{"compound": "rhombohedral VFe5Al2", "space_group": "R-3m", "method": "DFT-HSE06", "calculated VBM–CBM gap [eV]": 0.0}
{"compound": "trigonal Ta2MoSe4Te2", "space_group": "P3m1", "system": "+4.5% biaxial strain parallel to (0001)", "method": "DFT-HSE06", "calculated VBM–CBM gap [eV]": 0.0}
{"compound": "cubic LaAlO3", "space_group": "Pm-3m", "system": "+2% biaxial strain parallel to (001)", "method": "GW (G0W0 from PBE)", "calculated VBM–CBM gap [eV]": 4.4, "observed": "unstrained LaAlO3 (perovskite): band gap = 5.6 eV (d-state bandgap)"}
{"compound": "orthorhombic B4BiAsSb2", "space_group": "Amm2", "system": "-0.8% biaxial strain parallel to (001)", "method": "evGW0@r2SCAN", "calculated VBM–CBM gap [eV]": 0.9}
{"compound": "triclinic FePt3Ni2", "space_group": "P-1", "system": "atomic ordering with P-1 symmetry", "method": "DFT-HSE06", "calculated VBM–CBM gap [eV]": 0.0}
{"compound": "ZrS3", "space_group": "Cmcm", "method": "DD-r2SCANH", "calculated VBM–CBM gap [eV]": 2.1, "observed": "ZrS3 (monoclinic, P21/m): optical gap = 2.17 eV (single crystal, optical transmission)"}
{"compound": "CsMnRuO6", "space_group": "P-31m", "method": "DFT-r2SCAN", "calculated VBM–CBM gap [eV]": 0.0}
{"compound": "tetragonal Li2TlAsS4", "space_group": "I-42m", "system": "+1% biaxial strain parallel to (100)", "method": "DD-r2SCANH", "calculated VBM–CBM gap [eV]": 2.8}
{"compound": "PbGe3C2", "space_group": "P3m1", "method": "MS0", "calculated VBM–CBM gap [eV]": 0.0}
{"compound": "LiH4PCO3", "space_group": "P21/c", "system": "-2.4% uniaxial strain along [010]", "method": "r2SCANh", "calculated VBM–CBM gap [eV]": 7.4}
{"compound": "ScCr2Ge2", "space_group": "I4/mmm", "system": "-1.5% biaxial strain in the (001) plane, other dimensions held", "method": "PBEsol+DMFT", "calculated VBM–CBM gap [eV]": 0.0}
{"compound": "rhombohedral W2Pt5Ge3Si5", "space_group": "R3m", "method": "DFT-PBEsol", "calculated VBM–CBM gap [eV]": 0.0}